Simulation summary

According to r2SCAN ΔSCF, an In atom (with a share of the trapped electrons; neighbours O at 2.09, 2.11, 2.14 and 2.33 Å; nearest metal Ga at 2.63 Å; 1.98 Å from the defect) at an O vacancy holding one H (charge -1; as H on metal; the missing O was bonded to 2 In, 1 Ga and 1 Zn; nearest metals Zn at 1.7 Å, Ga at 1.7 Å, In at 2.0 Å, In at 2.3 Å and Zn at 3.2 Å) in amorphous InGaZnO4 (cooled at 3 K/ps) (remark: not checked against measurements; a learned potential made the glass; it may ionize in a larger cell; metals trap two of the electrons, and in HSE06 such forms are almost never as stable as charge +1; without the cell's charged background, about 0.2 eV higher per unit of positive charge) has an In 3d core-level binding energy shift relative to the In average in the defect-free film of -0.50 eV.